Simulation summary

At the DFT-r2SCAN level, oxygen impurity at the (10$\bar{1}$1)[1$\bar{2}$10] symmetric tilt boundary in hexagonal close-packed ruthenium (one segregated atom for every 0.66 nm² of boundary) (remark: not checked against measurements) shows an interstitial-solute surface segregation energy, bulk Ru reference, as-cleaved solute position (negative for favorable segregation) of -4.00 eV.